First-principles data

Calculations on Ag2Al2SeS3 (C2) (-1.5% biaxial strain in the (001) plane) with PBEsol yield a mean electron mass of 0.19 m_e.
With GFN1-xTB (tight binding), we obtain for a nanosheet of Mo2SSe3 (in-plane εxx = εyy = -1.6%) a mean electron mass of 0.63 m_e.
With PBEsol, we obtain for tetragonal SnZrSr2O6 (I4/m, tetragonal) a mean electron mass of 0.51 m_e.
With PBE, we obtain for orthorhombic Zr2SnSrO6 (Pmm2, orthorhombic) a mean electron mass of 0.80 m_e.
With GFN1-xTB (tight binding), we obtain for trigonal W2S3Se (P3m1, trigonal) a mean electron mass of 0.60 m_e.
Calculations on cubic Na4Br3Cl (Pm-3m, cubic) (+1% equibiaxial strain in (001)) with PBEsol yield a mean electron mass of 0.33 m_e.
Calculations on hexagonal NbInC2 (P63mc, hexagonal) (+1.2% equibiaxial strain in (11-20)) with vdW-DF-C09 (remark: doubtful) yield a mean electron mass of 0.74 m_e.
Calculations on brownmillerite In2Sr2O5 (+1.6% [100] uniaxial strain) with r2SCAN yield a mean electron mass of 0.32 m_e.
Calculations on monoclinic Zn2SiGeN4 (Pc, monoclinic) (+1% equibiaxial strain in (001)) with mBJ yield a mean electron mass of 0.30 m_e.
Calculations on monoclinic AlIn3Sc4N8 (Pm, monoclinic) with r2SCAN yield a mean electron mass of 0.46 m_e.
With PBEsol, we obtain for monoclinic Zr2HfSiO8 (C2/m, monoclinic) (-3% [100] uniaxial strain) a mean electron mass of 0.66 m_e.
With r2SCAN, we obtain for trigonal MoWSeTe2S (P3m1, trigonal) (+1.5% equibiaxial strain in (0001)) a mean electron mass of 0.79 m_e.
Calculations on monoclinic Zn4CdMgO6 (P2/m, monoclinic) (-1.6% equibiaxial strain in (001)) with PBE yield a mean electron mass of 0.19 m_e.
Calculations on SnGeO4 (P321) (at 0.5 GPa) with SCAN yield a mean electron mass of 0.43 m_e.
Calculations on rhombohedral BiScY2O6 (R3, rhombohedral) with PBEsol yield a mean electron mass of 3.92 m_e.
With GLLB-SC, we obtain for cubic BiHfSrKO6 (F-43m, cubic) (+1.5% equibiaxial strain in (111)) (remark: doubtful) a mean electron mass of 0.35 m_e.